Simulation summary

## GaInS3 (Cc)
r²SCAN results
magnetic moment per atom: 0.00 Bohr magnetons per atom

## silicon (dopant: gallium, concentration: 10^19.5 atoms/cm³, growth temperature: 1200 °C)
VASP (PBEsol) results
remark: in holes, at the solubility limit
doping limit in cm⁻³ (log10): 20.35

## Al2CuCa (Cmcm)
r²SCAN results
crystal density: 3.30 g/cc
signed distance to the hull of all other phases (positive above): 67 meV/atom
total DOS at the Fermi energy: 0.50 per eV per atom

## GaIn3P4 film of thickness 1.4 µm and doping density 2.2 × 10^16 cm^-3
PBE bands matched to HSE06, with golden-rule ionisation and PBE phonon scattering in an energy-diffusion equation results
E(αp = 10⁴ cm⁻¹): 0.486 MV/cm

## rock-salt titanium(IV) carbide (100) surface
PBE results
work function φ: 4.56 eV
observed: work function 3.8 eV ((100) face)

## ThCs2Cl6 (Fm-3m)
PBE0 results
electronic band gap at the PBE0 level: 7.15 eV

## AlSr2H4I3 (P21)
HSE06 results
calculated electronic band gap: 4.81 eV

## Ru3Ni3ScP4 (P-6)
r²SCAN results
magnetic moment per atom: 0.00 Bohr magnetons per atom

## GaAgP2S6 (001) surface (C2)
HSE06, with the vacuum from r²SCAN+rVV10 results
E_vac − E_VBM (HSE06): 6.35 eV
E_vac − EC (HSE06): 4.45 eV

## BiBaLi (P63/mmc)
HSE06+D3 results
calculated direct gap Eg^dir: 1.12 eV
crystal density: 6.33 g/cc
signed distance to the hull of all other phases (positive above): 13 meV/atom

## benitoite-type TiBaSi3O9
r²SCAN results
magnetic moment per atom: 0.00 Bohr magnetons per atom

## CuV4Ge2As (I4/mcm)
r²SCAN results
crystal density: 7.25 g/cc
crystal binding energy relative to isolated atoms: 4.48 eV/atom
total DOS at the Fermi energy: 0.439 per eV per atom